DFT results

* α-aluminum oxide, V$_{O}$-N$_{O}$ associate, charge 0, spin 1/2, about C1 symmetry, nucleus: N with 4 Al at 1.83 to 1.88 Å, part of the defect, 4.12 Å from the atom with the most spin: r2SCAN on HSE06 geometries (remark: in a test radical the isotropic part was over 25% off the all-electron value) isotropic ¹⁴N hfcc 14.4 MHz, dipolar hyperfine coupling T of ¹⁴N (A∥ = A$_{iso}$ + 2T) 3.59 MHz
* reaction CrO$_{2}$F(g) → CrO$_{2}$(g) + F(g): CCSD(T)//ωB97X-D3(BJ) (remark: not checked against measurements; some of this molecule's thresholds have a large triples correction; spin-contaminated) bond cleavage energy at 0 K 5.03 eV
* non-crystalline InGaZnO$_{4}$, In atom (with a share of the trapped electrons; neighbours O at 2.16, 2.18, 2.43 and 2.59 Å; nearest metal Ga at 2.75 Å; 1.73 Å from the defect) at an O vacancy holding one H (charge -1; as H on metal; the missing O was bonded to 1 In, 1 Ga and 1 Zn; nearest metals Ga at 1.4 Å, In at 1.7 Å, Zn at 2.2 Å, Zn at 3.3 Å and In at 3.5 Å): HSE06 on r2SCAN geometries (remark: such values missed their lab check, which had only other elements; a learned potential made the glass; metals trap two of the electrons, and in HSE06 such forms are almost never as stable as charge +1) ¹¹⁵In quadrupole coupling C_Q (eQV_zz/h) -355 MHz, η$_{Q}$ 0.70
* amorphous Si3N4 with 4.3 NH2 and 4.3 NH per nm², tricarbonyl(1,3-cyclohexadiene)ruthenium adsorbed on a full inhibitor layer of acetic acid (bound by AcOH + NH2* → C2H3O2* + NH3; 4.3 per nm²), less one molecule per cell,, 1.16 nm² cell: transition-state theory on optB88-vdW//r2SCAN+rVV10 (remark: not checked against measurements; one patch of a glass that a learned potential made; the slab has a lower form; with estimated vibrations) Arrhenius E$_{a}$ for molecular desorption at 250 °C 0.86 eV, log10[k$_{des}$,mol (s⁻¹)] at 150 °C 7.8, log10[k$_{des}$,mol (s⁻¹)] at 250 °C 9.8, log10[k$_{des}$,mol (s⁻¹)] at 350 °C 11.1